Calculated properties

* CuTl2LiSe4 (I-4, No. 82), at 300 K: r2SCAN+rVV10 50% quantile of the κL-weighted phonon frequency distribution for a 100 nm grain size 29 cm^-1, 90% quantile of the κL-weighted phonon frequency distribution for a 100 nm grain size 78 cm^-1
* PtCdCl6 (P-31c, No. 163), at 300 K: r2SCAN+rVV10 50% quantile of the κL-weighted phonon frequency distribution for a 100 nm grain size 32 cm^-1, 90% quantile of the κL-weighted phonon frequency distribution for a 100 nm grain size 69 cm^-1
* CuGeF6 (P-1), at 600 K: r²SCAN 50% quantile of the κL-weighted phonon frequency distribution for a 100 nm grain size 74 cm^-1, 90% quantile of the κL-weighted phonon frequency distribution for a 100 nm grain size 393 cm^-1
* RuAsP (P2/m), at 600 K: r²SCAN 50% quantile of the κL-weighted phonon frequency distribution for a 100 nm grain size 134 cm^-1, 90% quantile of the κL-weighted phonon frequency distribution for a 100 nm grain size 249 cm^-1
* Sr6Te3SeS2 (C2/m, No. 12), at 300 K: r2SCAN+rVV10 50% quantile of the κL-weighted phonon frequency distribution for a 100 nm grain size 58 cm^-1, 90% quantile of the κL-weighted phonon frequency distribution for a 100 nm grain size 108 cm^-1
* Gd3WO9B (P63, No. 173), at 600 K: r²SCAN 50% quantile of the κL-weighted phonon frequency distribution for a 100 nm grain size 52 cm^-1, 90% quantile of the κL-weighted phonon frequency distribution for a 100 nm grain size 254 cm^-1
* AgSc5Te8 (F-43m), at 300 K: r2SCAN+rVV10 50% quantile of the κL-weighted phonon frequency distribution for a 100 nm grain size 32 cm^-1, 90% quantile of the κL-weighted phonon frequency distribution for a 100 nm grain size 80 cm^-1
* ordered Mg0.25Hg0.5Cd0.25Se (I-42m, No. 121), at 300 K: r2SCAN+rVV10 50% quantile of the κL-weighted phonon frequency distribution for a 100 nm grain size 48 cm^-1, 90% quantile of the κL-weighted phonon frequency distribution for a 100 nm grain size 81 cm^-1
* Ca4Sb2Te (I-42d, No. 122), at 300 K: r2SCAN+rVV10 50% quantile of the κL-weighted phonon frequency distribution for a 100 nm grain size 48 cm^-1, 90% quantile of the κL-weighted phonon frequency distribution for a 100 nm grain size 138 cm^-1
* ScSr2F7 (P21/c, No. 14), at 300 K: r²SCAN 50% quantile of the κL-weighted phonon frequency distribution for a 100 nm grain size 57 cm^-1, 90% quantile of the κL-weighted phonon frequency distribution for a 100 nm grain size 191 cm^-1
* K2PtCl6-type rubidium hexachlorotitanate, at 300 K: r2SCAN+rVV10 50% quantile of the κL-weighted phonon frequency distribution for a 100 nm grain size 39 cm^-1, 90% quantile of the κL-weighted phonon frequency distribution for a 100 nm grain size 326 cm^-1
* Mn5Sr5O13 (P4/m, No. 83), at 600 K: r2SCAN+U 50% quantile of the κL-weighted phonon frequency distribution for a 100 nm grain size 73 cm^-1, 90% quantile of the κL-weighted phonon frequency distribution for a 100 nm grain size 348 cm^-1